DFT results

With HSE, we obtain for the Sc_Fe defect in perovskite SrFeO3 (substituted fraction x = 1/7) a N(E) within ~0.4 eV of E_F of 0.069 states/eV per atom, a degree of spin polarisation around E_F of 60.03 %, a total spin moment per cell of 23 μB and a largest atomic spin magnetic moment of 3.403 μB.
With GGA-PBEsol, we obtain for the neutral Va_Al defect (site 1 of 2) in orthorhombic V12MnAl3 intermetallic (Pmmm) (simulation box of 32 atoms) a N(E) within ~0.4 eV of E_F of 1.211 states/eV per atom.